Relaxed structures from a DFT study of Al(iPr-amd)I adsorbed on Al-terminated Ni2Al3(10-11)

They can include metastable forms and reference structures, such as a clean host or a free molecule. Learned potentials proposed many of the starting structures, and made any amorphous part.

A slab (Al97C8H17IN2Ni48), relaxed in rev-vdW-DF2 with the first 80 atoms held:
173
Lattice="14.4624 0 0 -5.5086 13.3723 0 0 0 27.5" pbc="T T F"
Al 3.022 0.398 6
Al 11.372 2.069 6
Al 5.26 3.741 6
Al -0.852 5.412 6
Al 7.498 7.084 6
Al 1.386 8.755 6
Al 9.737 10.427 6
Al 3.625 12.099 6
Al 5.679 1.039 6.108
Al 8.526 1.554 6.054
Al -0.432 2.711 6.108
Al 2.414 3.226 6.054
Al 7.918 4.382 6.108
Al 10.764 4.897 6.054
Al 1.806 6.054 6.108
Al 4.652 6.569 6.054
Al 10.156 7.725 6.108
Al -1.46 8.24 6.054
Al 4.044 9.397 6.108
Al 6.891 9.912 6.054
Al -2.068 11.068 6.108
Al 0.779 11.583 6.054
Al 6.283 12.74 6.108
Al -5.333 13.255 6.054
Ni 1.365 1.507 7.418
Ni 9.716 3.178 7.418
Ni 3.604 4.85 7.418
Ni -2.508 6.521 7.418
Ni 5.842 8.193 7.418
Ni -0.27 9.864 7.418
Ni 8.081 11.536 7.418
Ni 1.969 13.207 7.418
Ni 10.133 0.478 7.528
Ni 4.022 2.149 7.528
Ni 12.372 3.821 7.528
Ni 6.26 5.492 7.528
Ni 0.148 7.164 7.528
Ni 8.498 8.835 7.528
Ni 2.386 10.507 7.528
Ni -3.725 12.178 7.528
Al 5.819 0.945 8.839
Al -0.292 2.617 8.839
Al 8.058 4.288 8.839
Al 1.946 5.96 8.839
Al 10.296 7.631 8.839
Al 4.184 9.303 8.839
Al -1.928 10.974 8.839
Al 6.423 12.646 8.839
Al 2.973 0.43 8.892
Al 8.477 1.587 8.946
Al 11.324 2.102 8.892
Al 2.365 3.258 8.946
Al 5.212 3.773 8.892
Al 10.716 4.929 8.946
Al -0.9 5.445 8.892
Al 4.604 6.601 8.946
Al 7.45 7.116 8.892
Al -1.508 8.273 8.946
Al 1.338 8.788 8.892
Al 6.843 9.944 8.946
Al 9.689 10.459 8.892
Al 0.73 11.616 8.946
Al 3.577 12.131 8.892
Al -5.381 13.287 8.946
Ni 10.275 0.383 10.257
Ni 4.163 2.054 10.257
Ni 12.514 3.726 10.257
Ni 6.402 5.397 10.257
Ni 0.29 7.069 10.257
Ni 8.64 8.74 10.257
Ni 2.529 10.412 10.257
Ni -3.583 12.083 10.257
Ni 12.932 1.025 10.366
Ni 6.82 2.696 10.366
Ni 0.708 4.368 10.366
Ni 9.058 6.04 10.366
Ni 2.946 7.711 10.366
Ni -3.166 9.383 10.366
Ni 5.185 11.054 10.366
Ni -0.927 12.726 10.366
Al 2.501 3.182 11.633
Al 10.843 4.869 11.643
Al 4.727 6.504 11.637
Al 6.968 9.865 11.649
Al 5.798 0.939 11.714
Al 8.609 1.5 11.662
Al -0.307 2.632 11.7
Al 8.044 4.319 11.728
Al -0.944 5.46 11.747
Al 1.904 5.987 11.745
Al -1.361 8.173 11.684
Al 4.169 9.312 11.7
Al 9.636 10.494 11.735
Al 0.835 11.515 11.651
Al 6.376 12.676 11.722
Al -5.256 13.203 11.653
Al 2.936 0.475 11.762
Al 11.284 2.145 11.775
Al 5.187 3.788 11.791
Al 7.395 7.136 11.764
Al 10.24 7.668 11.775
Al 1.31 8.819 11.76
Al -1.988 11.014 11.781
Al 3.522 12.15 11.777
Ni -2.989 9.263 13.144
Ni 13.078 0.934 13.178
Ni 6.981 2.587 13.193
Ni 0.917 4.229 13.199
Ni 3.144 7.578 13.198
Ni 5.34 10.947 13.198
Ni 7.977 11.615 13.214
Ni 1.258 1.555 13.272
Ni 9.627 3.245 13.294
Ni 3.548 4.887 13.283
Ni 9.288 5.946 13.296
Ni -2.56 6.582 13.254
Ni 5.758 8.276 13.274
Ni -0.348 9.88 13.265
Ni -0.758 12.545 13.293
Ni 1.868 13.263 13.3
Al 2.913 0.196 14.431
Al 5.513 1.108 14.431
Al -0.56 2.81 14.438
Al 2.751 2.952 14.39
Al 11.153 4.677 14.376
Al -0.743 5.502 14.412
Al 4.995 6.385 14.404
Al 7.612 7.208 14.438
Al 1.334 8.616 14.44
Al 3.901 9.477 14.437
Al 9.744 10.473 14.358
Al 1.124 11.309 14.394
Al 8.721 1.422 14.463
Al 11.341 2.003 14.489
Al 5.297 3.739 14.523
Al 7.831 4.479 14.47
Al 1.84 6.028 14.533
Al 7.131 9.809 14.466
Al 3.675 12.152 14.489
Al 6.281 12.744 14.521
Al -5.202 13.126 14.492
Al -1.339 8.141 14.617
Al 10.314 7.748 14.731
Al -1.994 10.879 14.761
C -2.023 8.553 16.53
N 10.942 8.133 16.632
H -0.652 12.524 16.621
Al -4.03 10.043 16.718
N -2.081 10.106 16.68
H 10.282 5.319 16.782
H 8.471 6.918 17.112
H -0.906 6.814 17.152
H 11.959 5.61 17.327
C -1.085 7.842 17.501
H -0.098 8.326 17.477
C 10.905 5.766 17.58
H -0.196 10.327 17.6
C -1.14 12.239 17.564
H -2.145 12.692 17.587
C -1.217 10.724 17.74
C 10.525 7.238 17.765
C 9.014 7.32 17.984
H 8.666 8.346 18.166
H -0.555 12.677 18.387
H 10.688 5.202 18.501
H -1.408 7.784 18.55
I 9.092 11.256 18.557
H 11.013 7.613 18.684
H 8.734 6.71 18.856
C -1.674 10.44 19.18
H -2.023 9.414 19.336
H -2.494 11.114 19.462
H -0.835 10.616 19.871

A slab (Al97C8H17IN2Ni48), relaxed in rev-vdW-DF2 with the first 80 atoms held:
173
Lattice="14.4624 0 0 -5.5086 13.3723 0 0 0 27.5" pbc="T T F"
Al 3.022 0.398 6
Al 11.372 2.069 6
Al 5.26 3.741 6
Al -0.852 5.412 6
Al 7.498 7.084 6
Al 1.386 8.755 6
Al 9.737 10.427 6
Al 3.625 12.099 6
Al 5.679 1.039 6.108
Al 8.526 1.554 6.054
Al -0.432 2.711 6.108
Al 2.414 3.226 6.054
Al 7.918 4.382 6.108
Al 10.764 4.897 6.054
Al 1.806 6.054 6.108
Al 4.652 6.569 6.054
Al 10.156 7.725 6.108
Al -1.46 8.24 6.054
Al 4.044 9.397 6.108
Al 6.891 9.912 6.054
Al -2.068 11.068 6.108
Al 0.779 11.583 6.054
Al 6.283 12.74 6.108
Al -5.333 13.255 6.054
Ni 1.365 1.507 7.418
Ni 9.716 3.178 7.418
Ni 3.604 4.85 7.418
Ni -2.508 6.521 7.418
Ni 5.842 8.193 7.418
Ni -0.27 9.864 7.418
Ni 8.081 11.536 7.418
Ni 1.969 13.207 7.418
Ni 10.133 0.478 7.528
Ni 4.022 2.149 7.528
Ni 12.372 3.821 7.528
Ni 6.26 5.492 7.528
Ni 0.148 7.164 7.528
Ni 8.498 8.835 7.528
Ni 2.386 10.507 7.528
Ni -3.725 12.178 7.528
Al 5.819 0.945 8.839
Al -0.292 2.617 8.839
Al 8.058 4.288 8.839
Al 1.946 5.96 8.839
Al 10.296 7.631 8.839
Al 4.184 9.303 8.839
Al -1.928 10.974 8.839
Al 6.423 12.646 8.839
Al 2.973 0.43 8.892
Al 8.477 1.587 8.946
Al 11.324 2.102 8.892
Al 2.365 3.258 8.946
Al 5.212 3.773 8.892
Al 10.716 4.929 8.946
Al -0.9 5.445 8.892
Al 4.604 6.601 8.946
Al 7.45 7.116 8.892
Al -1.508 8.273 8.946
Al 1.338 8.788 8.892
Al 6.843 9.944 8.946
Al 9.689 10.459 8.892
Al 0.73 11.616 8.946
Al 3.577 12.131 8.892
Al -5.381 13.287 8.946
Ni 10.275 0.383 10.257
Ni 4.163 2.054 10.257
Ni 12.514 3.726 10.257
Ni 6.402 5.397 10.257
Ni 0.29 7.069 10.257
Ni 8.64 8.74 10.257
Ni 2.529 10.412 10.257
Ni -3.583 12.083 10.257
Ni 12.932 1.025 10.366
Ni 6.82 2.696 10.366
Ni 0.708 4.368 10.366
Ni 9.058 6.04 10.366
Ni 2.946 7.711 10.366
Ni -3.166 9.383 10.366
Ni 5.185 11.054 10.366
Ni -0.927 12.726 10.366
Al 2.491 3.174 11.646
Al 10.842 4.849 11.637
Al 4.729 6.517 11.646
Al -1.36 8.174 11.644
Al 0.852 11.53 11.636
Al 5.792 0.96 11.705
Al 8.607 1.5 11.666
Al -0.296 2.606 11.698
Al 8.034 4.309 11.705
Al 1.909 5.984 11.742
Al 10.26 7.646 11.72
Al 4.194 9.31 11.698
Al 6.996 9.869 11.706
Al 9.638 10.493 11.739
Al -1.955 11.003 11.72
Al -5.254 13.173 11.705
Al 2.925 0.47 11.764
Al 11.281 2.146 11.756
Al 5.177 3.796 11.787
Al -0.933 5.452 11.781
Al 7.395 7.146 11.765
Al 1.319 8.815 11.781
Al 3.52 12.153 11.756
Al 6.376 12.677 11.758
Ni -2.974 9.254 13.124
Ni 13.07 0.899 13.218
Ni 6.965 2.6 13.2
Ni 0.893 4.239 13.216
Ni 9.253 5.924 13.21
Ni 3.135 7.588 13.217
Ni 5.354 10.975 13.218
Ni 8.002 11.588 13.216
Ni -0.745 12.589 13.21
Ni 1.219 1.516 13.336
Ni 9.6 3.252 13.264
Ni 3.533 4.897 13.286
Ni -2.573 6.561 13.272
Ni 5.776 8.325 13.339
Ni -0.331 9.908 13.273
Ni 1.857 13.287 13.265
Al 2.903 0.229 14.433
Al 5.512 1.101 14.442
Al 11.28 1.964 14.426
Al -0.615 2.803 14.395
Al 2.712 2.967 14.395
Al 7.797 4.513 14.442
Al 11.101 4.655 14.399
Al 5.005 6.391 14.396
Al 7.609 7.259 14.434
Al 3.885 9.534 14.39
Al 9.788 10.391 14.394
Al 1.135 11.362 14.397
Al 3.689 12.227 14.425
Al 8.675 1.455 14.49
Al 5.268 3.735 14.519
Al -0.786 5.459 14.492
Al 1.802 6.055 14.521
Al 10.182 7.758 14.507
Al -1.265 8.109 14.457
Al 1.366 8.674 14.492
Al -2.089 11.032 14.507
Al 7.022 9.958 14.741
Al 6.335 12.707 14.675
Al -5.324 13.114 14.737
N 7.145 10.673 16.632
C 7.036 12.24 16.576
N 8.531 12.724 16.628
H 0.119 2.244 16.776
H 4.674 9.079 16.768
Al 9.105 10.842 16.78
H 1.97 0.851 16.991
H 6.665 7.895 17.008
H 12.927 1.848 17.3
H 4.411 10.767 17.27
C 4.905 9.829 17.55
H 11.643 0.524 17.628
C -0.477 1.741 17.562
H 5.171 12.442 17.648
C -0.003 0.292 17.729
C 6.423 9.938 17.732
C 6.203 12.806 17.715
C 1.523 0.329 17.853
C 6.963 8.511 17.872
H -3.534 12.705 17.93
H 8.055 8.471 17.969
H -0.297 2.301 18.493
H 4.441 9.462 18.479
H 6.63 10.467 18.677
H 6.58 12.568 18.725
H 8.551 13.266 18.676
H 1.801 0.891 18.759
H 6.533 8.047 18.773
I 10.062 10.207 19.096

A slab (Al97C8H17IN2Ni48), relaxed in rev-vdW-DF2 with the first 80 atoms held:
173
Lattice="14.4624 0 0 -5.5086 13.3723 0 0 0 27.5" pbc="T T F"
Al 3.022 0.398 6
Al 11.372 2.069 6
Al 5.26 3.741 6
Al -0.852 5.412 6
Al 7.498 7.084 6
Al 1.386 8.755 6
Al 9.737 10.427 6
Al 3.625 12.099 6
Al 5.679 1.039 6.107
Al 8.526 1.554 6.054
Al -0.432 2.711 6.107
Al 2.414 3.226 6.054
Al 7.918 4.382 6.107
Al 10.764 4.897 6.054
Al 1.806 6.054 6.107
Al 4.652 6.569 6.054
Al 10.156 7.725 6.107
Al -1.46 8.24 6.054
Al 4.044 9.397 6.107
Al 6.891 9.912 6.054
Al -2.068 11.068 6.107
Al 0.779 11.583 6.054
Al 6.283 12.74 6.107
Al -5.333 13.255 6.054
Ni 1.365 1.507 7.418
Ni 9.716 3.178 7.418
Ni 3.604 4.85 7.418
Ni -2.508 6.521 7.418
Ni 5.842 8.193 7.418
Ni -0.27 9.864 7.418
Ni 8.081 11.536 7.418
Ni 1.969 13.207 7.418
Ni 10.133 0.478 7.528
Ni 4.022 2.149 7.528
Ni 12.372 3.821 7.528
Ni 6.26 5.492 7.528
Ni 0.148 7.164 7.528
Ni 8.498 8.835 7.528
Ni 2.386 10.507 7.528
Ni -3.725 12.178 7.528
Al 5.819 0.945 8.839
Al -0.292 2.617 8.839
Al 8.058 4.288 8.839
Al 1.946 5.96 8.839
Al 10.296 7.631 8.839
Al 4.184 9.303 8.839
Al -1.928 10.974 8.839
Al 6.423 12.646 8.839
Al 2.973 0.43 8.892
Al 8.477 1.587 8.946
Al 11.324 2.102 8.892
Al 2.365 3.258 8.946
Al 5.212 3.773 8.892
Al 10.716 4.929 8.946
Al -0.9 5.445 8.892
Al 4.604 6.601 8.946
Al 7.45 7.116 8.892
Al -1.508 8.273 8.946
Al 1.338 8.788 8.892
Al 6.843 9.944 8.946
Al 9.689 10.459 8.892
Al 0.73 11.616 8.946
Al 3.577 12.131 8.892
Al -5.381 13.287 8.946
Ni 10.275 0.383 10.257
Ni 4.163 2.054 10.257
Ni 12.514 3.726 10.257
Ni 6.402 5.397 10.257
Ni 0.29 7.069 10.257
Ni 8.64 8.74 10.257
Ni 2.529 10.412 10.257
Ni -3.583 12.083 10.257
Ni 12.932 1.025 10.366
Ni 6.82 2.696 10.366
Ni 0.708 4.368 10.366
Ni 9.058 6.04 10.366
Ni 2.946 7.711 10.366
Ni -3.166 9.383 10.366
Ni 5.185 11.054 10.366
Ni -0.927 12.726 10.366
Al 2.496 3.178 11.637
Al 10.845 4.87 11.64
Al 4.729 6.505 11.637
Al 0.839 11.513 11.648
Al 5.802 0.939 11.71
Al 8.606 1.499 11.662
Al -0.307 2.635 11.701
Al 8.042 4.314 11.724
Al 1.906 5.982 11.745
Al -1.365 8.174 11.685
Al 4.167 9.314 11.706
Al 6.963 9.866 11.651
Al 9.609 10.494 11.703
Al 6.385 12.667 11.706
Al -5.24 13.203 11.682
Al 2.942 0.486 11.752
Al 11.277 2.149 11.762
Al 5.185 3.786 11.794
Al -0.942 5.46 11.751
Al 7.402 7.133 11.778
Al 10.243 7.67 11.774
Al 1.312 8.815 11.755
Al -1.991 11.016 11.784
Al 3.525 12.153 11.78
Ni 13.068 0.939 13.151
Ni 6.978 2.583 13.203
Ni 0.917 4.227 13.206
Ni 3.148 7.573 13.195
Ni -2.992 9.274 13.18
Ni 5.341 10.946 13.206
Ni 7.986 11.654 13.234
Ni 1.243 1.537 13.277
Ni 9.621 3.249 13.287
Ni 3.542 4.878 13.294
Ni 9.281 5.945 13.279
Ni -2.56 6.584 13.251
Ni 5.77 8.28 13.277
Ni -0.34 9.87 13.251
Ni -0.753 12.547 13.275
Ni 1.864 13.265 13.302
Al 9.804 10.64 14.314
Al 2.841 0.101 14.382
Al 5.469 1.106 14.421
Al 2.754 2.907 14.384
Al 11.13 4.69 14.377
Al -0.757 5.472 14.422
Al 5.004 6.38 14.397
Al 1.357 8.633 14.436
Al 3.925 9.46 14.448
Al 7.182 9.815 14.444
Al 1.108 11.317 14.393
Al 8.734 1.416 14.458
Al 11.349 2.028 14.464
Al -0.536 2.787 14.452
Al 5.287 3.73 14.527
Al 7.821 4.484 14.462
Al 1.825 6.036 14.526
Al 7.621 7.209 14.465
Al 3.657 12.134 14.492
Al 6.248 12.765 14.495
Al -1.311 8.119 14.612
Al 10.312 7.737 14.721
Al -5.327 13.244 14.689
Al -1.914 10.88 14.774
C -1.98 8.552 16.527
N 11.001 8.103 16.616
Al -4.021 9.995 16.624
N -2.048 10.091 16.641
H 10.018 5.403 16.776
H -0.5 12.397 16.783
H 11.76 5.489 17.188
I 14.121 0.168 17.273
H 8.447 7.344 17.327
H -0.015 8.235 17.344
H -1.031 6.805 17.364
H -2.135 12.743 17.412
C 10.748 5.748 17.531
C -1.045 7.892 17.53
C -1.189 12.215 17.622
C 10.581 7.248 17.775
C -1.425 10.726 17.848
H -0.442 10.254 18.014
C 9.134 7.55 18.165
H 10.549 5.183 18.455
H 8.999 8.607 18.457
H -0.745 12.666 18.523
H 11.217 7.52 18.635
H -1.266 8.067 18.596
H 8.828 6.923 19.015
H -3.214 11.137 19.02
C -2.285 10.544 19.107
H -2.559 9.496 19.289
H -1.749 10.907 19.998

A slab (Al97C8H17IN2Ni48), relaxed in rev-vdW-DF2 with the first 80 atoms held:
173
Lattice="14.4624 0 0 -5.5086 13.3723 0 0 0 27.5" pbc="T T F"
Al 3.022 0.398 6
Al 11.372 2.069 6
Al 5.26 3.741 6
Al -0.852 5.412 6
Al 7.498 7.084 6
Al 1.386 8.755 6
Al 9.737 10.427 6
Al 3.625 12.099 6
Al 5.679 1.039 6.107
Al 8.526 1.554 6.054
Al -0.432 2.711 6.107
Al 2.414 3.226 6.054
Al 7.918 4.382 6.107
Al 10.764 4.897 6.054
Al 1.806 6.054 6.107
Al 4.652 6.569 6.054
Al 10.156 7.725 6.107
Al -1.46 8.24 6.054
Al 4.044 9.397 6.107
Al 6.891 9.912 6.054
Al -2.068 11.068 6.107
Al 0.779 11.583 6.054
Al 6.283 12.74 6.107
Al -5.333 13.255 6.054
Ni 1.365 1.507 7.418
Ni 9.716 3.178 7.418
Ni 3.604 4.85 7.418
Ni -2.508 6.521 7.418
Ni 5.842 8.193 7.418
Ni -0.27 9.864 7.418
Ni 8.081 11.536 7.418
Ni 1.969 13.207 7.418
Ni 10.133 0.478 7.528
Ni 4.022 2.149 7.528
Ni 12.372 3.821 7.528
Ni 6.26 5.492 7.528
Ni 0.148 7.164 7.528
Ni 8.498 8.835 7.528
Ni 2.386 10.507 7.528
Ni -3.725 12.178 7.528
Al 5.819 0.945 8.839
Al -0.292 2.617 8.839
Al 8.058 4.288 8.839
Al 1.946 5.96 8.839
Al 10.296 7.631 8.839
Al 4.184 9.303 8.839
Al -1.928 10.974 8.839
Al 6.423 12.646 8.839
Al 2.973 0.43 8.892
Al 8.477 1.587 8.946
Al 11.324 2.102 8.892
Al 2.365 3.258 8.946
Al 5.212 3.773 8.892
Al 10.716 4.929 8.946
Al -0.9 5.445 8.892
Al 4.604 6.601 8.946
Al 7.45 7.116 8.892
Al -1.508 8.273 8.946
Al 1.338 8.788 8.892
Al 6.843 9.944 8.946
Al 9.689 10.459 8.892
Al 0.73 11.616 8.946
Al 3.577 12.131 8.892
Al -5.381 13.287 8.946
Ni 10.275 0.383 10.257
Ni 4.163 2.054 10.257
Ni 12.514 3.726 10.257
Ni 6.402 5.397 10.257
Ni 0.29 7.069 10.257
Ni 8.64 8.74 10.257
Ni 2.529 10.412 10.257
Ni -3.583 12.083 10.257
Ni 12.932 1.025 10.366
Ni 6.82 2.696 10.366
Ni 0.708 4.368 10.366
Ni 9.058 6.04 10.366
Ni 2.946 7.711 10.366
Ni -3.166 9.383 10.366
Ni 5.185 11.054 10.366
Ni -0.927 12.726 10.366
Al 8.614 1.489 11.639
Al 10.841 4.845 11.646
Al 4.725 6.506 11.647
Al -1.379 8.184 11.649
Al 6.973 9.852 11.643
Al 0.868 11.527 11.636
Al -5.241 13.211 11.646
Al 5.787 0.965 11.716
Al -0.289 2.614 11.686
Al 2.514 3.16 11.704
Al 8.042 4.296 11.704
Al 1.918 5.985 11.723
Al 10.263 7.648 11.72
Al 4.162 9.319 11.718
Al -1.953 10.991 11.715
Al 6.393 12.662 11.72
Al 2.941 0.454 11.83
Al 11.289 2.131 11.778
Al 5.178 3.802 11.795
Al -0.951 5.473 11.767
Al 7.414 7.132 11.789
Al 1.302 8.813 11.773
Al 9.653 10.485 11.779
Al 3.553 12.146 11.758
Ni 13.09 0.903 13.175
Ni 6.984 2.55 13.184
Ni 0.839 4.288 13.158
Ni 9.227 5.906 13.225
Ni 3.125 7.607 13.185
Ni -2.994 9.275 13.197
Ni 5.376 10.925 13.206
Ni -0.739 12.614 13.184
Ni 1.923 13.232 13.201
Ni 1.31 1.615 13.33
Ni 9.623 3.231 13.277
Ni 3.484 4.877 13.304
Ni -2.608 6.591 13.278
Ni 5.757 8.232 13.286
Ni -0.346 9.921 13.271
Ni 8.007 11.596 13.274
Al 8.752 1.379 14.438
Al -0.587 2.796 14.38
Al 7.777 4.407 14.439
Al 11.069 4.686 14.413
Al 4.913 6.342 14.424
Al -1.221 8.098 14.442
Al 7.188 9.716 14.418
Al 1.04 11.42 14.435
Al -5.072 13.115 14.417
Al 5.78 0.948 14.546
Al 11.347 2.012 14.494
Al 5.179 3.595 14.491
Al -0.825 5.464 14.473
Al 1.76 6.121 14.495
Al 7.502 7.051 14.51
Al 10.064 7.79 14.473
Al 1.403 8.749 14.483
Al 3.983 9.438 14.48
Al 9.779 10.454 14.495
Al -2.105 11.124 14.48
Al 3.653 12.091 14.469
Al 6.24 12.763 14.494
Al 3.069 0.404 14.601
Al 2.361 3.283 14.733
H 0.782 1.731 16.548
Al 4.122 1.956 16.455
N 2.348 3.064 16.742
H -0.198 4.045 17.105
I 6.318 0.296 17.292
H 6.594 4.796 17.28
C 1.174 2.355 17.374
C 3.075 3.877 17.635
H 1.603 5.433 17.747
N 4.274 3.388 17.834
H 7.031 3.166 17.861
C 0.048 3.274 17.851
H -0.86 2.673 18.014
H 3.268 5.968 18.055
H 2.368 0.695 18.151
C 6.621 4.141 18.163
C 2.548 5.151 18.222
C 1.612 1.417 18.5
H 0.296 3.766 18.803
C 5.233 3.99 18.776
H 0.745 0.842 18.858
H 7.301 4.587 18.904
H 4.868 4.995 19.045
H 2.396 5.067 19.312
H 2.022 1.974 19.358
H 5.6 2.113 19.814
C 5.254 3.13 20.045
H 4.253 3.062 20.496
H 5.938 3.572 20.784
